Computed values

crystal	system	theory	average length of the stretching bonds [Å]
α-cristobalite SiO2(101) with 4.9 single silanols per nm²	band of the O-H stretch of OH bonded to Si and Zr (one mode per cell) at the reacting site before the step Zr-O-H* + Hf(NMe2)4 → Zr-O-Hf(NMe2)3* + HNMe2 (earlier: ZrCl4 binds at O-H and loses Cl as HCl, then H2O replaces the grafted group's Cl with OH, releasing HCl (three times)), 1.6 nm² cell	DFT-PBEsol	0.982